First-principles data

At the RPBE level, interfacial diffusion of Cu along the N-terminated Ir(111)–TiN(111) coincidence boundary (matched at 16:13 surface cells, rotated by 13.9°, TiN strained by 0.8% and 0.8%) (remark: the same calculation in r2SCAN missed its lab check; an idealized interface) shows a migration barrier of the Cu interstitial or interstitialcy (along [-101]) of 1.58 eV and a migration barrier of the Cu interstitial or interstitialcy (along [1-21]) of 1.58 eV.